DFT results

spinel ZnGa2O4 by BEEF-vdW => V/N 11 Å3/atom
Ba2Br5 [Ibam], -0.75% isotropic strain within the (001) plane by HSE06 => V/N 33 Å3/atom
Ga3N2As [P3m1], -1% isotropic strain within the (10-10) plane by r2SCAN+rVV10+SOC => V/N 14 Å3/atom
Zn2Sn3O8 [C2/m] by PBEsol => V/N 12 Å3/atom